Crystal & Space group & Functional & Remark & Formation energy per atom [eV/atom] \\
\hline
NiPtAg2Cu4 & P4/mmm & PBE & doubtful: it includes the strain energy of another functional's geometry & 0.07 \\
ordered Sn0.25Ge0.75C & R-3m, no. 166 & r2SCAN & - & 0.62 \\
PdAu3Sn2 & C2/m & PET-MAD-S 1.6 (machine-learned potential) & - & -0.09 \\
TiNb & Cmmm, no. 65 & WC & - & 0.03 \\
ZrPtSi4 & Amm2 & r2SCAN & doubtful: it includes the strain energy of another functional's geometry & -0.19 \\
LaScF6 & P-3m1 & WC & - & -3.95 \\
Fe2MnNiB4 & Pm, no. 6 & LDA & - & -0.47 \\
W3NbGe2Si6 & C2/m & SevenNet-l3i5 (machine-learned potential) & - & -0.29 \\
Mg7S4Se3 & R3m, no. 160 & PET-MAD-S 1.6+D3(BJ) (machine-learned potential) & - & -1.61 \\
Y4N3F3 & P2/m, no. 10 & PBE & - & -2.38 \\
GaSbP2 & P-4m2 & PET-OMat-S (machine-learned potential) & - & 0.12 \\
TaWSe2Te2 & P-6m2, no. 187 & PBE & doubtful: it includes the strain energy of another functional's geometry & -0.44 \\